Computed values

Bi3KNi2Zr2 (P-3m1) by r2SCAN meta-GGA → mean atomic volume 25.5 Å³ per atom
Mo2V (P-3m1) by phonons alone in PBEsol, at 300 K → electronic mean free path ℓ at T = 300 K 15.9 nm
Cu2In2Te3S (C2), (101) surface by r2SCAN+rVV10 → E_surf 0.51 J m-2
ordered In0.25Al0.75As (Pmn2_1) by HSE06 hybrid DFT → calculated direct gap Eg^dir 2.21 eV, calculated band gap with SOC 1.99 eV